First-principles data

[DFT (r2SCAN)] Sr₂PdGa₃Sn₄ (space group No. 115): formation energy = -0.42 eV per atom
[hybrid DFT (HSE06)] C₁₅H₁₅N₅O₂ (space group No. 2): calculated bandgap = 2.07 eV
[DFT (r2SCAN)] Ca5Au4Ga (space group P4/mmm): interband contribution to ε2 at 3 eV = 6.0, interband contribution to ε2 at 5 eV = 5.1
[DFT (r2SCAN)] Hf2MnIr (space group Fm-3m) (remark: metallic, and in good metals electrons carry most of the heat): bulk-to-shear modulus ratio = 1.96, longitudinal wave velocity = 4.73 km/s, shear-wave speed cs = 2.61 km/s, vm = 2.91 km/s, Debye temp. = 340 K, minimum lattice thermal conductivity = 0.86 W/(m·K)
[r2SCAN+U] NaCe2TaO6 (space group P21/c): E above hull = 13 meV atom⁻¹, density = 7.03 g cm⁻³
[r2SCAN+rVV10] wurtzite cadmium(II) selenide: effective mass of conduction electrons within the a–b plane = 0.11 m_0, c-axis electron effective mass = 0.10 m_0 [expt.: electron mass 0.13 m_e (in the basal plane, polaron mass, B parallel to c, cyclotron resonance), electron mass 0.13 m_e (wurtzite, along c)]
[hybrid DFT (HSE06)] Y2GeTe4 (space group C2/m): calculated bandgap = 1.27 eV
[DFT (r2SCAN)] Zr₃Ni₂Ga₆ (space group No. 59): n(Zr 4d) per atom summed over filled states = 3.2, normalized first moment of the occupied Zr 4d projected density of states about EF = -2.18 eV, n(Ni 3d) per atom summed over filled states = 8.8, normalized first moment of the occupied Ni 3d projected density of states about EF = -1.98 eV, n(Ga 4s) per atom summed over filled states = 1.1, normalized first moment of the occupied Ga 4s projected density of states about EF = -6.79 eV
[r2SCAN+rVV10] K2SnSbH (space group P21/m): me* (DOS) = 0.41 m_0, effective density of states at the conduction band edge at 300 K = 6.5e+18 cm^-3, splitting between the lowest and second-lowest conduction bands = 0.34 eV, hole effective mass mh* = 0.51 m_0, effective hole mass for density of states calculations = 0.69 m_0, effective DOS Nv (T = 300 K) = 1.4e+19 cm^-3
[DFT (r2SCAN)] NaCoTiSe3 (space group P21/m): E above hull = 1 meV atom⁻¹, cohesive energy per atom = 4.07 eV per atom, density = 4.85 g cm⁻³
[DFT (r2SCAN)] Na₂Ti₂As₂O (space group No. 139): formation energy = -1.44 eV per atom
[DFT (r2SCAN)] Zr₂Co₂Zn₃ (space group No. 12): largest local spin moment inside an integration sphere = 1.14 μB
[DFT (r2SCAN)] ZrAu₈ (space group No. 139): reflectance at 450 nm = 49 %, reflectance at 550 nm = 39 %, reflectance at 633 nm = 61 %, reflectance at 650 nm = 65 %
[DFT (r2SCAN)] TmAcNpO₆ (space group No. 163): volume = 16.4 A^3/atom
[DFT (r2SCAN)] Tl₂CrPaS₄ (space group No. 10): orbital-resolved DOS at EF for Tl 6s (eV⁻¹ per Tl atom) = 0.010, orbital-resolved DOS at EF for Tl 6p (eV⁻¹ per Tl atom) = 0.21, orbital-resolved DOS at EF for Cr 3d (eV⁻¹ per Cr atom) = 0.57, orbital-resolved DOS at EF for Pa 6d (eV⁻¹ per Pa atom) = 0.19, orbital-resolved DOS at EF for Pa 5f (eV⁻¹ per Pa atom) = 0.53, orbital-resolved DOS at EF for S 3p (eV⁻¹ per S atom) = 0.069
[DFT (r2SCAN)] BaNiZn₂Ga (space group No. 123): nearest-neighbour bond length d(Ni–Ga) = 2.31 Å, nearest-neighbour bond length d(Ni–Zn) = 2.38 Å, nearest-neighbour bond length d(Ba–Zn) = 3.32 Å